With r2SCAN, we obtain for Co3HfP2 (C2/m, No. 12) a 5d-projected local density of states at the Fermi level per eV per hafnium atom of 0.25, a 3d-projected local density of states at the Fermi level per eV per cobalt atom of 0.48 and a 3p-projected local density of states at the Fermi level per eV per phosphorus atom of 0.11.
Calculations on MgTiPt (P-3m1) with r2SCAN yield a 3d-projected local density of states at the Fermi level per eV per titanium atom of 1.00 and a 5d-projected local density of states at the Fermi level per eV per platinum atom of 0.14.